With DFT-PBEsol, we obtain for barium iron niobate (P4/mmm) (P4/mmm configuration, 33% heteroatomic pairs) an atomic volume of 13.1 Å3/atom.
With PET-MAD-S 1.6 (machine-learned potential), we obtain for the hafnium titanium tungsten nitride HfTiWN$_{3}$ (P3m1) (remark: doubtful: it relaxed to a cell whose proportions differ from the given one's by over 8%) a lowest ω$_{opt}$(Γ) (< 0 if imaginary) of 90.89 cm⁻¹.